crystal  symmetry  method  remark  result
IrP3O9  Cc  r²SCAN  -  ΔE_f -1.93 eV/atom
MgSc2HfO6  R3  r²SCAN  -  cohesive energy per atom with spin-orbit coupling (SOC) 6.89 eV/atom
Ba2AgIn3Al4  P-4m2  r²SCAN  -  interband part of Im ε(ω) at a photon energy of 0.5 eV 50; interband part of Im ε(ω) at a photon energy of 0.75 eV 30; interband part of Im ε(ω) at a photon energy of 1 eV 24; interband part of Im ε(ω) at a photon energy of 1.25 eV 18; interband part of Im ε(ω) at a photon energy of 1.5 eV 20; interband part of Im ε(ω) at a photon energy of 2 eV 29
Fr2LiBiI6  Fm-3m  r2SCAN+rVV10  -  electric field gradient V_zz at Fr 0.00 ×10²¹ V/m²; electric field gradient V_zz at Li 0.00 ×10²¹ V/m²; electric field gradient V_zz at Bi 0.00 ×10²¹ V/m²; electric field gradient V_zz at I 38.7 ×10²¹ V/m²; (V_xx − V_yy)/V_zz at the I site 0.00; magnitude of the I quadrupole coupling constant 644 MHz
PdAgAl2  Fm-3m  r²SCAN  -  minimum Ag–Al interatomic distance 2.69 Å; minimum Pd–Al interatomic distance 2.69 Å
Sc2CrF8  C2/m  r2SCAN+U  elastically unstable  theoretical density 3.49 g/cm^3
ZrPdAg  P63/mmc  r²SCAN  -  electric field gradient V_zz at Zr 3.80 ×10²¹ V/m²; (V_xx − V_yy)/V_zz at the Zr site 0.00; magnitude of the Zr quadrupole coupling constant 16.2 MHz; highest ν_NQR(Zr) 4.85 MHz; electric field gradient V_zz at Pd 4.84 ×10²¹ V/m²; (V_xx − V_yy)/V_zz at the Pd site 0.00
cubic Laves phase YbNi2  -  r²SCAN  -  Yb atomic magnetic moment μ(Yb) 0.20 μ_B; Ni atomic magnetic moment μ(Ni) 0.27 μ_B